optB88-vdW run on rhombohedral In3Te4 [#166] finished: monolayer ionization potential = 5.27 eV, vacuum potential step across an isolated monolayer = 0.00 eV, calculated bulk-to-monolayer band-gap widening = 0.00 eV, net magnetic moment per unit area of a freestanding monolayer = 0 μB per nm², exfoliation energy (E_exf) = 22.0 meV/Å^2
optB86b-vdW run on Nb3Te2 [I4/mmm] finished: monolayer ionization potential = 4.02 eV, vacuum potential step across an isolated monolayer = 0.00 eV, calculated bulk-to-monolayer band-gap widening = 0.00 eV, net magnetic moment per unit area of a freestanding monolayer = 0 μB per nm², exfoliation energy (E_exf) = 30.7 meV/Å^2